Computed values

According to SevenNet-0 (machine-learned potential), Hf5P5O2 (C2/m) (remark: doubtful: it relaxed to a cell whose proportions differ from the given one's by over 8%) has a formation energy of -1.6 eV per atom. According to GGA-PBEsol, WSeO6 (P4mm) has a formation energy of -1.2 eV per atom. At the PBEsol+D3 level, Zn3SeTe2 (P3m1) (remark: doubtful: it includes the strain energy of another functional's geometry) shows a formation energy of -0.4 eV per atom. According to MACE-MPA-0 (machine-learned potential), Cu2CoAg (Pmmm) has a formation energy of 0.2 eV per atom. At the r²SCAN level, Sc3Si2N3O4 (I-4m2) shows a formation energy of -2.4 eV per atom. At the GGA-PBEsol level, PtIr2CoSi4 (Pm) shows a formation energy of -0.7 eV per atom. According to LDA, SnMoTe4 (P3m1) (remark: doubtful: it includes the strain energy of another functional's geometry) has a formation energy of 0.0 eV per atom. At the GGA-PBE level, Au2AgSn2 (I4_1/amd) shows a formation energy of 0.0 eV per atom. At the PBE+D3(BJ) level, CdPTe3 (C2/m) shows a formation energy of 0.0 eV per atom. At the GGA-PBE level, RuNbO4 (Cmmm) (remark: doubtful: it includes the strain energy of another functional's geometry) shows a formation energy of -1.8 eV per atom. At the revTPSS level, B2 TiRh (Pm-3m) shows a formation energy of -0.7 eV per atom. Measurements on TiRh (phase not stated) find a formation enthalpy of -143 kJ/mol (calorimetry at 1400 K, high-temperature mixing calorimetry). According to MACE-MPA-0 (machine-learned potential), ordered In0.5Ga0.5Sb (Cm) has a formation energy of -0.1 eV per atom. At the SevenNet-l3i5 (machine-learned potential) level, ordered In0.2Ga0.4Al0.4As (Imm2) shows a formation energy of -0.4 eV per atom. According to r²SCAN, NiBe3 (Pm-3m) has a formation energy of -0.3 eV per atom. At the GGA-PBEsol level, GaY2BN4 (Pm) shows a formation energy of -1.1 eV per atom. According to MS2, LaTaO4 (I-4m2) (remark: doubtful: it includes the strain energy of another functional's geometry) has a formation energy of -3.1 eV per atom. At the GGA-PBEsol level, HfZr2VN4 (C2/m) shows a formation energy of -1.7 eV per atom. At the SCAN level, W2CTa (R-3m) (remark: doubtful: it includes the strain energy of another functional's geometry) shows a formation energy of 0.1 eV per atom. According to optB88-vdW, TiNbSi2 (Immm) (remark: doubtful: it includes the strain energy of another functional's geometry) has a formation energy of -0.4 eV per atom. According to r²SCAN, ScYN2 (P4/mmm) has a formation energy of -2.0 eV per atom. At the GGA-PBEsol level, InGaO3 (R32) shows a formation energy of -1.8 eV per atom. According to SevenNet-0 (machine-learned potential), PdMnSb (I-4m2) (remark: not the ground state; doubtful) has a formation energy of -0.3 eV per atom. According to GGA-PBEsol, galaxite (MnAl2O4) has a formation energy of -2.7 eV per atom. Measurements on it find a formation enthalpy of -501.4 kcal/mol (spinel, 298 K). At the PBE+U level, KLi2Mn6O12 (P-3) shows a formation energy of -2.0 eV per atom.